Simulation summary

r²SCAN run on AgSeO4 in P-1 finished: shortest Se–O bond length = 1.65 angstrom, shortest Ag–O bond length = 2.12 angstrom
r²SCAN run on Ga3Pd2Mg2 in C2/m finished: shortest Pd–Ga bond length = 2.52 angstrom, shortest Mg–Pd bond length = 2.69 angstrom
r2SCAN+U run on Cu2Tl3O4 in C2/c finished: shortest Cu–O bond length = 1.88 angstrom, shortest Tl–O bond length = 2.47 angstrom
r2SCAN+rVV10 run on In2KRbTe4 in I422 finished: shortest In–Te bond length = 2.83 angstrom, shortest Rb–K bond length = 3.68 angstrom
r2SCAN+U+rVV10 run on MnFr2Cl6 in Fm-3m finished: shortest Mn–Cl bond length = 2.30 angstrom, shortest Fr–Cl bond length = 3.64 angstrom
r²SCAN run on Pd2Ni2TiZr2As4 in Pm finished: shortest Ni–As bond length = 2.38 angstrom, shortest Pd–As bond length = 2.50 angstrom, shortest Ti–As bond length = 2.50 angstrom, shortest Zr–As bond length = 2.73 angstrom
r²SCAN run on Sc2MgZn in P4/mmm finished: shortest Sc–Zn bond length = 2.88 angstrom, shortest Sc–Mg bond length = 3.15 angstrom
r2SCAN+rVV10 run on CrCsP2Se4S3 in C2 finished: shortest P–S bond length = 2.02 angstrom, shortest P–Se bond length = 2.18 angstrom, shortest Cr–S bond length = 2.43 angstrom, shortest Cs–S bond length = 3.55 angstrom
r2SCAN+rVV10 run on NaLiGaBr3 in P21/m finished: shortest Li–Br bond length = 2.49 angstrom, shortest Na–Br bond length = 2.91 angstrom, shortest Ga–Br bond length = 2.95 angstrom
r2SCAN+rVV10 run on C24H26O6S2 in P-1 finished: shortest H–O bond length = 1.02 angstrom, shortest C–H bond length = 1.08 angstrom, shortest C–O bond length = 1.23 angstrom, shortest C–C bond length = 1.39 angstrom, shortest O–S bond length = 1.52 angstrom
r²SCAN run on Pd5Ca2P2 in P4/mmm finished: shortest P–P bond length = 2.19 angstrom, shortest Pd–P bond length = 2.39 angstrom, shortest Ca–Pd bond length = 2.93 angstrom
r2SCAN+rVV10 run on In2CdLiCl5 in Cmc21 finished: shortest Li–Cl bond length = 2.31 angstrom, shortest Cd–Cl bond length = 2.61 angstrom, shortest In–Cl bond length = 2.99 angstrom